{"formula": "orthorhombic nickel(II) metavanadate", "sg": "Amm2, orthorhombic", "xc": "SevenNet-0 (machine-learned potential)", "lowest optical phonon frequency at Γ (imaginary shown as negative) [cm⁻¹]": 61.94}
{"formula": "GaAl4P4As", "sg": "Cm", "xc": "GGA-PBEsol", "lowest optical phonon frequency at Γ (imaginary shown as negative) [cm⁻¹]": 87.61, "one-third of the trace of the high-frequency dielectric tensor": 9.027, "directionally averaged long-wavelength refractive index": 3.005}
{"formula": "monoclinic Hf₂TiSe₄Te₂", "sg": "C2/m, monoclinic", "xc": "rVV10", "lowest optical phonon frequency at Γ (imaginary shown as negative) [cm⁻¹]": 47.44}
{"formula": "tetragonal intermetallic Ag₂Cu₅", "sg": "I4/mmm, tetragonal", "xc": "EAM (force field)", "lowest optical phonon frequency at Γ (imaginary shown as negative) [cm⁻¹]": 66.58}
{"formula": "hexagonal FrPbCO₃F", "sg": "P6̄m2, hexagonal", "xc": "PET-MAD-S 1.6 (machine-learned potential)", "lowest optical phonon frequency at Γ (imaginary shown as negative) [cm⁻¹]": -127.0}
{"formula": "tetragonal Rh₅Zn₄Si (rhodium zinc silicide)", "sg": "P4/mmm, tetragonal", "xc": "GGA-PBEsol", "lowest optical phonon frequency at Γ (imaginary shown as negative) [cm⁻¹]": 60.79}
{"formula": "Pd8Cu", "sg": "I4/mmm", "xc": "GGA-PBEsol", "lowest optical phonon frequency at Γ (imaginary shown as negative) [cm⁻¹]": 121.2}
{"formula": "tetragonal Na₂AgPO₄", "sg": "I4̄2m, tetragonal", "xc": "SevenNet-0 (machine-learned potential)", "lowest optical phonon frequency at Γ (imaginary shown as negative) [cm⁻¹]": 58.25}
{"formula": "rhombohedral InNiF₆ (indium nickel fluoride)", "sg": "R3̄, rhombohedral", "xc": "GGA-PBEsol", "remark": "doubtful", "lowest optical phonon frequency at Γ (imaginary shown as negative) [cm⁻¹]": -53.50}
{"formula": "IrRh2In3", "sg": "Cmmm", "xc": "PET-OMat-S (machine-learned potential)", "lowest optical phonon frequency at Γ (imaginary shown as negative) [cm⁻¹]": 77.67}
{"formula": "InSnSb", "sg": "R3m", "xc": "PET-MAD-S 1.6 (machine-learned potential)", "lowest optical phonon frequency at Γ (imaginary shown as negative) [cm⁻¹]": 34.48}
{"formula": "tetragonal Y₂RhSi₂ (yttrium rhodium silicide)", "sg": "P4/mbm, tetragonal", "xc": "GGA-PBEsol", "lowest optical phonon frequency at Γ (imaginary shown as negative) [cm⁻¹]": 32.22}